First-principles data

compound  space group  system  functional  remark  net magnetization [Bohr magnetons per atom]  observed
rhombohedral Ba2LaO6Ru  R-3  +2% uniaxial strain along [11-20]  DFT-r2SCAN  not the ground state  0.30  -
trigonal As2CaMn2  P-3m1  +3% biaxial strain in the (0001) plane  DFT-PBEsol  not the ground state  0.99  -
cubic Cu2YZr  Fm-3m  -  AM05  doubtful  0.00  -
tetragonal FOPr  P4/nmm  -  HISS  -  0.67  -
monoclinic Fe2Mn3Ni  C2/m  on the lattice of Fe2Pd3Ni  rVV10  -  1.95  -
rhombohedral Ba2IrNi  R3m  -  HSE06+D3(BJ)  -  0.16  -
tetragonal Co3Sc2Zr  P4/mmm  -  DFT-r2SCAN  -  0.23  -
trigonal HgMg2MnTe4  P3m1  -  DFT-PBEsol  not the ground state  0.62  -
tetragonal GaGeMn2  I4mm  -  DFT-r2SCAN  -  1.67  -
AlB2-type chromium diboride  P6/mmm  -  DFT (LDA)  -  0.27  -
Heusler Co2GaMn  -  -  r2SCAN+rVV10  -  1.09  saturation moment per atom 1.01 μB (cubic Heusler)
Mn2Fe3  C2/m  -  rev-vdW-DF2  -  1.51  -
triclinic F6O2Rh  P-1  -  HISS  -  0.11  -
tetragonal AlFeMn2  P4/mmm  -  DFT (LDA)  -  1.09  -
tetragonal CoMn3Sn8  P422  -  LDA+SOC  -  0.16  -
tetragonal Fe7Ga  I4/mmm  -1.5% biaxial strain in the (110) plane  DFT-PBEsol  -  1.88  -
BaCoSiO6  P312  on the lattice of BaIrSiO6  DFT-r2SCAN  -  0.33  -
tetragonal iron monophosphide  I4_1md  -  LDA (VWN)  -  0.49  -
CoPdNi4  P3m1  +2.4% uniaxial strain along [11-20], other dimensions held  DFT (LDA)  -  0.74  -
cubic FeGa2Mn  Fm-3m  -  DFT-HSE06  -  1.63  -
orthorhombic Cl3FRb2V  Immm  +2.4% uniaxial strain along [001]  DFT-r2SCAN  not the ground state  0.43  -
VSe2  P63mc  -  rVV10+SOC  -  0.25  -
tetragonal As2Co2Sr  I4/mmm  -  DFT-HSE06  doubtful: it relaxed to a cell whose proportions differ from the given one's by over 8%  0.39  -
tetragonal CaMnSn  P4/nmm  -  DFT-r2SCAN  -  0.00  -